CH3NCH2 adsorbed on Cu(111); RPBE//rev-vdW-DF2 (remark: the same calculation in rev-vdW-DF2 missed its lab check); ΔE_ads (negative for stable adsorption) -0.04 eV; ΔEf (vs. CH₄(g), NH₃(g), H₂(g)) 3.28 eV
amorphous Al₂O₃ with 7.2 OH groups/nm², C atom (bonded to 2 H, N and C; one of 2 alike) of intact adsorbed SiH3(NEt2), at a coverage of 0.90/nm²; r2SCAN ΔSCF on r2SCAN+rVV10 geometries (remark: not checked against measurements; one small patch, and a learned potential made the glass; the surface is metastable, as it has a lower form); core-level C 1s binding-energy shift (relative to C bonded to 2 H, N and C in gaseous SiH3(NEt2)) -0.23 eV; initial-state part of the C 1s shift (relative to C bonded to 2 H, N and C in gaseous SiH3(NEt2)) 0.76 eV; final-state (screening) part of the C 1s shift (relative to C bonded to 2 H, N and C in gaseous SiH3(NEt2)) -0.99 eV
Si(111) with one H on each top Si atom, etch step (*Si)SiCl3 + Cl(g) → *Si• + SiCl4(g) (Cl• breaking the last Si-Si back bond; once the site has reacted with 2 HCl), 1.15 nm² supercell; rev-vdW-DF2//r2SCAN+rVV10 (remark: not checked against measurements; its electronic state is in doubt; without the halogen atom's spin-orbit coupling); overall reaction energy, separated reactants to separated products -2.62 eV
wurtzite GaN with 16.7% Gd on the cation sublattice, (0001) film, in-plane biaxial strain +2%, a single quasi-random Ga₄₀Gd₈N₄₈ configuration, best (lowest) unconstrained path found for reversing P in 48 f.u.; HSE06 on r2SCAN+rVV10 geometries (remark: not checked against measurements); ferroelectric switching barrier 75.7 meV per formula unit
4-layer stack of BN in Ab Bc Ca Ab stacking, site order: bottom to top, uppercase = anion; r2SCAN+rVV10 (remark: not checked against measurements); average electrostatic potential at the atoms of layer 2 relative to those of layer 1 (layers numbered from the bottom) 142.5 mV; number of electrons transferred per unit area from layer 1 to layer 2 above it -3.26 ×10¹² cm⁻²; average electrostatic potential at the atoms of layer 3 relative to those of layer 2 (layers numbered from the bottom) 123.3 mV; number of electrons transferred per unit area from layer 2 to layer 3 above it -3.18 ×10¹² cm⁻²; average electrostatic potential at the atoms of layer 4 relative to those of layer 3 (layers numbered from the bottom) 94.0 mV; number of electrons transferred per unit area from layer 3 to layer 4 above it -2.93 ×10¹² cm⁻²
tetragonal (P42/nmc) HfO2 with uncompensated vacancies on 6.25% of the O sites, stress-free, Hf32O60 cell; r2SCAN+rVV10 (remark: the tetragonal cell is distorted, and is tetragonal only on average); effective coordination number of Hf 6.2; mean bond length around Hf 2.130 Å; effective coordination number of O 3.3; mean bond length around O 2.130 Å
dissociative electron attachment to gas-phase SnF₄(C₂H₄) producing SnF₄⁻ and C₂H₄; PBE0-D3(BJ)//ωB97X-D3(BJ) (remark: not checked against measurements); thermodynamic threshold (T = 0 K) -2.13 eV
perovskite-phase SrTiO₃ with Ba occupying 4 of the Sr sites in 8 formula units, one quasi-random cell, (001) film at -3% biaxial strain, space group P42mc, pseudocubic axes a ≤ b, single domain at 0 K and fixed strain; DFT (PBEsol) (remark: the same calculation in r2SCAN+rVV10 missed its lab check; for one orientation of the dopants; the cell is polar, so this may be a frozen ferroelectric's response; r2SCAN+rVV10 missed a lab check of how strain shifts anatase's soft mode; omits the quantum motion that keeps real SrTiO3 non-polar); out-of-plane ΔP at 1 MV/cm (softer polarity) 2.00 μC/cm²; dielectric energy storage density under 1 MV/cm perpendicular to the film for the softer field sign 1.01 J/cm³
β-gallium oxide (space group C2/m), point defect Si_Ga, Ga tetrahedral site, q = +1, defect density 1e20 cm⁻³, without phonon–carrier scattering, orientation-averaged; PBEsol (partly with r2SCAN force constants) + T-matrix and Boltzmann transport (remark: the same calculation in r2SCAN missed its lab check on dopants that give free carriers); LTC at 300 K with the defect modelled solely by its mass difference ΔM 16.5 W/(m·K)
amorphous phase of In-Ga-Zn-O with 1:2:1 cation stoichiometry, O atom (bonded to 3 Ga at 1.84 to 1.92 Å), quenched sample no. 2, free of defects; r2SCAN meta-GGA (remark: such values missed their lab check; a learned potential made the glass); ¹⁷O quadrupole coupling constant (C_Q) 4.27 MHz; asymmetry ηQ of the quadrupole coupling tensor 0.52
dissociation of adsorbed NH₃ into adsorbed NH₂ and H on Ir(111) at an EtCp precoverage of 1.2 nm⁻², supercell area of 1.61 nm²; harmonic transition-state theory on RPBE//rev-vdW-DF2; log10 of the forward rate constant in s⁻¹ at 200 °C 1.3; log10 of the forward rate constant in s⁻¹ at 300 °C 3.3; log10 of the forward rate constant in s⁻¹ at 400 °C 4.7; base-10 logarithm of the per-site reverse rate constant in s⁻¹ at 300 °C and unit coverages 7.5
Al₇BN₈ (space group Cm), point defect W_Al, ordered alloy, Wyckoff 4b, NN: 4 N, d_avg = 1.90 Å, Δμi = 0 vs. pure elements; HSE06 hybrid DFT (remark: a hybrid suits this metal reservoir poorly; not checked against measurements); formation energy in the -1 charge state with the Fermi level at the valence band maximum 9.57 eV; formation energy in the -2 charge state with the Fermi level at the valence band maximum 14.12 eV
the gas-phase reaction AlH2(NiPr2) → AlH2 + NiPr2; a collision-limit estimate on PBE0-D3(BJ) (remark: not checked against measurements); maximum possible log10 k∞ at 200 °C, k∞ in s⁻¹ -21.5; maximum possible log10 k∞ at 300 °C, k∞ in s⁻¹ -14.4; maximum possible log10 k∞ at 400 °C, k∞ in s⁻¹ -9.5
β-silicon nitride, Mg_Si-Hᵢ, charge -1, C1 symmetry, local vibrational mode: the 3rd highest of 3 found about its light atoms, mostly of atoms other than the defect's H, in a phonon gap; RPBE at r2SCAN's lattice (remark: its lab check passed, but had no case like this; further local modes may be missing; may lie within the host's longitudinal optical band); vibrational frequency in the harmonic approximation 762 cm^-1
P21/c Hf₀.₅Zr₀.₅O₂ with 18.8% of the cations replaced by Er, charge-balanced by O vacancies at 4.69% site concentration, unstressed, disorder represented by a single Hf₁₃Zr₁₃Er₆O₆₁ quasirandom cell; HSE06 on r2SCAN+rVV10 geometries (remark: not checked against measurements; the polar phase is strongly distorted; a more distorted form of the stress-free polar phase is lower; 4f levels left out); shift of the highest occupied level from its position in the polar Pca2_1 phase, using anion alignment -0.06 eV; E_CBM − E_CBM(polar Pca21 phase), aligned at the anions -0.24 eV
gas-phase dissociative electron attachment e⁻ + Zr(iPr)(OMe)3 → Zr(iPr)(OMe)2 + OCH3⁻; r2SCAN-D4//ωB97X-D3(BJ) (remark: not checked against measurements); thermodynamic threshold (T = 0 K) 3.40 eV
HfCl₄ on hydroxylated monoclinic HfO₂(-111) with 2.3 terminal and 2.3 bridging OH per nm², molecular adsorption, coverage 0.76 nm⁻²; RPA@PBEsol//r2SCAN+rVV10 (remark: not checked against measurements; partly dissociated, with a bond stretched by over 18%; at best metastable, as a reacted form is lower in r2SCAN+rVV10; a bond of the surface opens); binding energy to the surface (negative if bound) -2.97 eV
[Si(H₃SiO₄)(OH)₃] = [Si(H₂SiO₄)(OH)₃]⁻ + H⁺ in aqueous solution, ligand, in any protonation state: silicate; DLPNO-CCSD(T)/CBS//B3LYP-D4 plus ωB97M-V/SMD solvation with no outer waters and a literature proton hydration energy (remark: the same calculation in ωB97M-V/SMD missed its lab check; the method's mean absolute error on like measurements is 4.4 log units); acidity constant pK_a at 25 °C 12.1
gaseous ScCl2(NCO); PBE0-D3(BJ); magnitude of the dipole moment 0.43 D; E(HOMO) -8.92 eV; computed HOMO–LUMO gap 5.82 eV; ZPVE 41.1 kJ/mol; standard absolute molar entropy, 298 K 375 J/(mol K); ω of the strongest IR band (harmonic) 2336 cm^-1
isolated system of one neutral sodium atom and one neutral lanthanum atom, lowest electronic state obtained, classical binary collision, repulsive part of the potential only, energy in the centre-of-mass frame; scalar-relativistic r2SCAN (remark: not checked against measurements); momentum-transfer cross section at 100 eV 3.91 Å²; momentum-transfer cross section at 300 eV 2.21 Å²; momentum-transfer cross section at 1000 eV 1.12 Å²; momentum-transfer cross section at 3000 eV 0.527 Å²
substitutional nitrogen impurity (N_O) in amorphous In-Ga-Zn-O of composition In:Ga:Zn = 3:2:1, at the oxygen site whose three bonds to indium measured 2.08, 2.13 and 2.27 Å before defect formation; HSE06 (relaxed in HSE06) (remark: a learned potential made the glass; not checked against measurements, and a related check on crystals missed; one site in one model); effective two-electron correlation energy (U_eff) -0.46 eV
diffusion of N toward the bulk at the Al/Ir-terminated IrAl(110) surface, from the most stable adsorbed state of N to its most stable absorbed state at depth ≤ 2.15 Å, at 2.0 atoms/nm²; r2SCAN+rVV10 on rescaled rev-vdW-DF2 geometries (remark: not checked against measurements); overall energy barrier without zero-point correction 2.43 eV
O diffusion along the symmetrical [1-10] tilt boundary (Σ = 3, (112) boundary plane) in body-centred cubic Mo; RPBE (remark: the same calculation in r2SCAN missed its lab check); substitutional oxygen energy relative to the most stable oxygen state there 1.28 eV; excess energy of O on an interstitial site over the most favorable O configuration there 0.00 eV
gas-phase dissociative ionization e⁻ + c-C4H6F2 → C4H5F2⁺ (SMILES FC1(F)[CH]CC1) (rearranged) + H + 2 e⁻, parent molecule: 1,1-difluorocyclobutane; CCSD(T)//ωB97X-D3(BJ); thermodynamic threshold (T = 0 K) 11.49 eV
amorphous-phase InGaZnO₄, O atom (bonded to 1 In, 1 Ga and 2 Zn; to 1 In, 2 Ga and 1 Zn without the defect; 3.53 Å from the defect) at interstitial H (charge -1; as a hydroxyl; nearest metals Zn at 2.4 Å, Ga at 2.5 Å, Ga at 2.5 Å, In at 2.7 Å and Zn at 3.2 Å); r2SCAN meta-GGA (remark: not checked against measurements; a learned potential made the glass; metals trap two of the electrons, and in HSE06 such forms are almost never as stable as charge +1; includes a lasting rearrangement of the glass; without the cell's charged background, about 0.2 eV higher per unit of positive charge; with the core hole its sign may differ); O 1s XPS binding energy shift (initial-state approximation) referenced to the mean of all O sites in the defect-free film -0.07 eV; initial-state oxygen 1s core-electron binding energy minus that of the same atom without the defect 0.17 eV
zinc-blende Ge₀.₅Si₀.₅, point defect Ba_Si; r2SCAN with HSE06 band edges (remark: not converged with the cell's size; unreliable, as a larger cell changes the relaxation energy greatly); average phonon energy ⟨ħω⟩ for hole trapping at a defect of charge -1 19 meV
bixbyite In2O3 (space group Ia-3), Cl migration by the interstitial mechanism, path: the lowest for long-range travel, charge +1; HSE06 hybrid DFT (remark: a rival form or path lies close; not checked against measurements); pressure derivative of the migration barrier, dE_m/dP 0.6 Å3; rate of change of the diffusion barrier with equibiaxial tensile strain in the (001) plane, lowest value over orientations -78 meV/%; dE_m/dε for in-plane biaxial strain, (001) plane (ε > 0 in tension, max. over orientations) 95 meV/%; min. dE_m/dε over orientations (uniaxial stress ∥ [110], tensile ε > 0) -71 meV/%; largest (most positive) strain coefficient of the migration energy among orientations, under uniaxial tension along [110] 62 meV/%
isolated system of one neutral nickel atom and one neutral copper atom, lowest electronic state obtained, classical binary collision, repulsive part of the potential only, energy in the centre-of-mass frame; scalar-relativistic PBE0 (remark: not checked against measurements); momentum-transfer cross section at 100 eV 3.36 Å²; momentum-transfer cross section at 300 eV 2.11 Å²; momentum-transfer cross section at 1000 eV 1.11 Å²; momentum-transfer cross section at 3000 eV 0.580 Å²
gaseous BClBr2, name: dibromochloroborane; ωB97M-V//ωB97X-D3(BJ); B 2p contribution to the orbital occupied by the extra electron at the optimized anion geometry 38 %; Br 4p contribution to the orbital occupied by the extra electron at the optimized anion geometry 20 %; B 2s contribution to the orbital occupied by the extra electron at the optimized anion geometry 18 %; Cl 3p contribution to the orbital occupied by the extra electron at the optimized anion geometry 9 %; portion of the geometry-optimised anion's extra-electron orbital falling outside the shells occupied in the free atoms 14 %; r.m.s. radius of the attached electron's orbital in the geometry-optimised anion 1.9 Å
phosphosilicate glass (P/Si molar ratio 0.125, simulated as Si₃₂P₄O₇₄), reaction P=O + HF → P(F)-OH of one molecule with one P=O bond, at one representative 1.45 Å bond, attacked P with P–O bond lengths of 1.45, 1.57, 1.57 and 1.58 Å, double-bonded O bound to 1 P; rev-vdW-DF2 on r2SCAN+rVV10 geometries (remark: the same calculation in r2SCAN+rVV10 missed its lab check on reaction energies; the glass is a bond-switching model); energy of reaction from the separated gas molecule and glass, negative when energetically favored 0.08 eV
the gas-phase ligand exchange SiH2Cl2 + Al(C2H5)3 → SiHCl2CH2CH3 + AlH(C2H5)2; transition-state theory with Eckart tunneling on PBE0-D3(BJ)//ωB97X-D3(BJ) (remark: not checked against measurements); log10(k∞/cm³ molecule⁻¹ s⁻¹) at 100 °C -22.2; log10(k∞/cm³ molecule⁻¹ s⁻¹) at 200 °C -20.9; log10(k∞/cm³ molecule⁻¹ s⁻¹) at 300 °C -20.0; log10(k∞/cm³ molecule⁻¹ s⁻¹) at 400 °C -19.3
tantalum (Ta) (space group Im-3m), diffusion of interstitial F, at the top of the highest barrier on the 3D diffusion pathway, 4 Ta neighboring F; r2SCAN meta-GGA (remark: rough, from a coarse k-mesh); relaxation volume 11.3 Å3